{"formula": "cubic BAs", "sg": "F-43m", "case": "ruthenium interstitial (Ruᵢ)", "xc": "HSE", "nearest-neighbour Ru–B distance, charge state +1 [Å]": 1.98, "nearest-neighbour Ru–B distance, charge state 0 [Å]": 2.14, "nearest-neighbour Ru–B distance, charge state -1 [Å]": 2.13}